First-principles data

When GeZnO2 [P4/nmm, No. 129] is calculated with SCAN, the near-Fermi-level density of states (DOS, window half-width ≈ 0.2 eV) is 0.137 states/eV per atom.
When GaCuSeTe [I212121, No. 24] (+2% (001) biaxial strain) is calculated with DFT-LDA, the lowest q = 0 optical phonon frequency ν_opt (minus sign if imaginary) is 59.32 cm^-1.
When VNbO4 [I41md, No. 109] (uniaxial strain ∥ [001]: -4.5%) is calculated with r²SCAN, the magnetic moment is 0.33 Bohr magnetons per atom.
We ran SevenNet-l3i5 (machine-learned potential) on CdMn2ZnTe4 [R3m] and found that its lowest q = 0 optical phonon frequency ν_opt (minus sign if imaginary) is 24.30 cm^-1.
We ran SevenNet-l3i5 (machine-learned potential) on tetragonal Ruddlesden-Popper Hf2Sr3O7 (uniaxial strain ∥ [110]: -2%) and found that its average volume per atom is 14.8 Å³ per atom.
We ran r²SCAN on Mg7S6Se [Imm2, No. 44] and found that its electron effective mass m* is 0.27 mₑ.
We ran GGA-PBE on Al2Ga2P3As [Pm] (+1.6% uniaxial strain along [100]) and found that its reciprocal of the direction-averaged inverse hole effective mass is 0.282 mₑ, its energy difference ΔE with respect to the unstrained lattice is 2.606 meV per atom and its applied uniaxial stress (σ > 0 for tension) is 2.368 GPa.
When InGaP2 [P3m1] (+1.6% biaxial strain in the (0001) plane) is calculated with GGA-PBEsol, the strain perpendicular to the (0001) plane is -0.726 %.